DFT results

crystal; space group; functional; result
PrCo₂P₂; No. 139; r2SCAN; site-projected moment m(Co), neglecting 4f moments 0.84 μB
Pr₄Bi₃; No. 220; r2SCAN+rVV10; "site-projected moment m(Pr), neglecting 4f moments 0.27 μB; site-projected moment m(Bi), neglecting 4f moments -0.03 μB"
Rb3Pm3PaS8; R-3m; r2SCAN+rVV10; site-projected moment m(Pa), neglecting 4f moments 0.90 μB
Pr2Co15Ga2; R-3m; r2SCAN; "site-projected moment m(Pr), neglecting 4f moments -0.22 μB; site-projected moment m(Ga), neglecting 4f moments -0.04 μB"
CeFeSi-type TbTiGe; -; r2SCAN; "site-projected moment m(Tb), neglecting 4f moments -0.17 μB; site-projected moment m(Ti), neglecting 4f moments 0.74 μB"